EuZn5Ga (space group P63/mmc, #194) by PBE+U → enthalpy of formation -0.20 eV atom⁻¹
Li4Au2GaPb (space group R3m) by PBE → enthalpy of formation -0.46 eV atom⁻¹
Ag2AlGaS4 (space group I-4) by LDA → enthalpy of formation -0.75 eV atom⁻¹
PbCaTa2O6 (space group I-42m, #121) by PBE → enthalpy of formation -2.38 eV atom⁻¹
ordered Sn0.75Ge0.25O (space group Cm, #8) by LDA (remark: doubtful: it includes the strain energy of another functional's geometry) → enthalpy of formation -1.35 eV atom⁻¹
Nb4Ni3P8 (space group P-4m2, #115) by r2SCAN (remark: doubtful: it includes the strain energy of another functional's geometry) → enthalpy of formation -0.65 eV atom⁻¹
ordered Ta0.5Nb0.5WSe4 (space group Pm, #6) by r2SCAN → enthalpy of formation -0.47 eV atom⁻¹
ScGaSe2Te (space group R3m, #160) by r²SCAN+D3(BJ) → enthalpy of formation -1.01 eV atom⁻¹